Within DFT-r2SCAN, K4TeAt2 [I4/mmm] is found to have a mass density of 3.68 g/cm³ and an E$_{hull}$ (compound itself excluded from the hull) of 58 meV atom⁻¹.

Within vdW-DF-cx, PbS$_{2}$ [P$\bar{3}$m1] is found to have a mass density of 6.74 g/cm³, an E$_{hull}$ (compound itself excluded from the hull) of 342 meV atom⁻¹ and a density of states at the Fermi energy of 0.60 per eV per atom.

RbCu$_{2}$TaTe$_{4}$ [Pma2] was studied in DFT-r2SCAN, where its mass density equals 5.37 g/cm³, its E$_{hull}$ (compound itself excluded from the hull) equals 16 meV atom⁻¹ and its E$_{coh}$ equals 3.74 eV/atom.

Within DFT-r2SCAN, ThRuP$_{8}$ [P$\bar{3}$1c] is found to have a mass density of 5.18 g/cm³, an E$_{hull}$ (compound itself excluded from the hull) of 63 meV atom⁻¹ and an E$_{coh}$ of 4.52 eV/atom.

Within DFT-r2SCAN, InS [Pnnm] is found to have a mass density of 4.44 g/cm³. When InS (Pnnm) is measured, the density is 5.18 g/cm³.

Pa$_{2}$Fe$_{3}$Co [Cm] was studied in DFT-r2SCAN, where its mass density equals 11.63 g/cm³, its E$_{hull}$ (compound itself excluded from the hull) equals 107 meV atom⁻¹, its E$_{coh}$ equals 5.23 eV/atom and its density of states at the Fermi energy equals 0.87 per eV per atom.

Within DFT-r2SCAN, Ti$_{4}$SiN$_{3}$ [P$\bar{3}$m1] is found to have a mass density of 4.98 g/cm³, an E$_{hull}$ (compound itself excluded from the hull) of 52 meV atom⁻¹, an E$_{coh}$ of 6.33 eV/atom and a density of states at the Fermi energy of 0.41 per eV per atom.

LiNi$_{4}$Be$_{3}$ [Im$\bar{3}$m] was studied in DFT-r2SCAN, where its mass density equals 6.25 g/cm³, its E$_{hull}$ (compound itself excluded from the hull) equals 33 meV atom⁻¹, its E$_{coh}$ equals 4.26 eV/atom and its density of states at the Fermi energy equals 0.17 per eV per atom.

Within r2SCAN+rVV10, MgSnN$_{2}$ [Pmc2$_{1}$] is found to have a mass density of 5.16 g/cm³, an E$_{hull}$ (compound itself excluded from the hull) of -135 meV atom⁻¹ and an E$_{coh}$ of 4.26 eV/atom.

Within DFT-r2SCAN, MgTa$_{2}$N$_{3}$ [P6$_{3}$/mcm] is found to have a mass density of 11.60 g/cm³, an E$_{hull}$ (compound itself excluded from the hull) of -64 meV atom⁻¹, an E$_{coh}$ of 6.74 eV/atom and a density of states at the Fermi energy of 0.00 per eV per atom.

Within r2SCAN+U, BiMnAlO$_{5}$ [Pbam] is found to have a mass density of 6.93 g/cm³ and an E$_{hull}$ (compound itself excluded from the hull) of 15 meV atom⁻¹.

CuZn$_{3}$C$_{2}$ [P3m1] was studied in DFT-r2SCAN, where its mass density equals 6.00 g/cm³, its E$_{hull}$ (compound itself excluded from the hull) equals 114 meV atom⁻¹, its E$_{coh}$ equals 3.87 eV/atom and its density of states at the Fermi energy equals 0.20 per eV per atom.

Within DFT-r2SCAN, NaLaThRuAsO$_{2}$Te [P4/nmm] is found to have a mass density of 7.51 g/cm³, an E$_{coh}$ of 5.74 eV/atom and a density of states at the Fermi energy of 0.242 per eV per atom.

Within DFT-r2SCAN, Hf4InSnC2 [P-6m2] is found to have a mass density of 11.55 g/cm³, an E$_{hull}$ (compound itself excluded from the hull) of -4 meV atom⁻¹, an E$_{coh}$ of 6.62 eV/atom and a density of states at the Fermi energy of 0.31 per eV per atom.

Within DFT-r2SCAN, Al$_{4}$TeS$_{8}$ [F$\bar{4}$3m] is found to have a mass density of 3.07 g/cm³, an E$_{hull}$ (compound itself excluded from the hull) of 130 meV atom⁻¹ and an E$_{coh}$ of 3.92 eV/atom.

RbSnBi [Pnma] was studied in DFT-r2SCAN, where its mass density equals 5.27 g/cm³, its E$_{hull}$ (compound itself excluded from the hull) equals 23 meV atom⁻¹ and its E$_{coh}$ equals 2.43 eV/atom.

CuPt$_{2}$O$_{4}$ [I4$_{1}$/a] was studied in r2SCAN+U, where its mass density equals 10.75 g/cm³, its E$_{hull}$ (compound itself excluded from the hull) equals 23 meV atom⁻¹ and its density of states at the Fermi energy equals 0.37 per eV per atom.

PtSiS [Pca2$_{1}$] was studied in r2SCAN+rVV10, where its mass density equals 8.72 g/cm³, its E$_{hull}$ (compound itself excluded from the hull) equals -85 meV atom⁻¹ and its E$_{coh}$ equals 5.51 eV/atom.

LiTiS$_{2}$ [R$\bar{3}$m] was studied in DFT-r2SCAN, where its mass density equals 3.04 g/cm³, its E$_{coh}$ equals 4.67 eV/atom and its density of states at the Fermi energy equals 0.268 per eV per atom.

Within DFT-r2SCAN, Ge$_{4}$Mo$_{3}$N$_{9}$ [Pm] is found to have a mass density of 6.43 g/cm³, an E$_{hull}$ (compound itself excluded from the hull) of 42 meV atom⁻¹, an E$_{coh}$ of 5.06 eV/atom and a density of states at the Fermi energy of 0.06 per eV per atom.

Within rev-vdW-DF2, Sb$_{2}$Se [P$\bar{3}$m1] is found to have a mass density of 6.15 g/cm³, an E$_{hull}$ (compound itself excluded from the hull) of 5 meV atom⁻¹ and a density of states at the Fermi energy of 0.06 per eV per atom.

HgCdZn [Ama2] was studied in r2SCAN+rVV10, where its mass density equals 10.56 g/cm³, its E$_{hull}$ (compound itself excluded from the hull) equals 80 meV atom⁻¹, its E$_{coh}$ equals 1.18 eV/atom and its density of states at the Fermi energy equals 0.22 per eV per atom.

PbSiF$_{6}$ [C2/c] was studied in r2SCAN+rVV10, where its mass density equals 6.02 g/cm³ and its E$_{coh}$ equals 4.82 eV/atom.

Within DFT-r2SCAN, CoRu3Sb9Te3 [R3] is found to have a mass density of 7.65 g/cm³, an E$_{hull}$ (compound itself excluded from the hull) of 9 meV atom⁻¹ and an E$_{coh}$ of 3.60 eV/atom.

CaSnN2 [R-3m] was studied in r2SCAN+rVV10, where its mass density equals 5.98 g/cm³, its E$_{hull}$ (compound itself excluded from the hull) equals -126 meV atom⁻¹ and its E$_{coh}$ equals 4.50 eV/atom.

Cs$_{2}$TiTe$_{3}$ [Cmcm] was studied in r2SCAN+rVV10, where its mass density equals 4.63 g/cm³, its E$_{hull}$ (compound itself excluded from the hull) equals -26 meV atom⁻¹ and its E$_{coh}$ equals 3.48 eV/atom.

Within DFT-r2SCAN, CuMo$_{2}$O$_{7}$ [C2] is found to have a mass density of 4.57 g/cm³, an E$_{hull}$ (compound itself excluded from the hull) of 50 meV atom⁻¹ and an E$_{coh}$ of 5.27 eV/atom.

SrV$_{10}$O$_{15}$ [Cmce] was studied in r2SCAN+U, where its mass density equals 5.00 g/cm³ and its E$_{hull}$ (compound itself excluded from the hull) equals -17 meV atom⁻¹.

Within DFT-r2SCAN, Li6CaSn2Bi [Immm] is found to have a mass density of 3.73 g/cm³, an E$_{hull}$ (compound itself excluded from the hull) of 197 meV atom⁻¹, an E$_{coh}$ of 2.43 eV/atom and a density of states at the Fermi energy of 0.64 per eV per atom.

cation-ordered rock-salt Li$_{3}$NbO$_{4}$ was studied in DFT-r2SCAN, where its mass density equals 3.99 g/cm³, its E$_{hull}$ (compound itself excluded from the hull) equals -35 meV atom⁻¹ and its E$_{coh}$ equals 5.44 eV/atom.

Cu8ZnCoTa6O24 [R3] was studied in r2SCAN+U, where its mass density equals 8.04 g/cm³ and its E$_{hull}$ (compound itself excluded from the hull) equals 70 meV atom⁻¹.

Pr$_{2}$OCl$_{3}$ [C2/m] was studied in r2SCAN+rVV10, where its mass density equals 4.57 g/cm³ and its E$_{hull}$ (compound itself excluded from the hull) equals 24 meV atom⁻¹.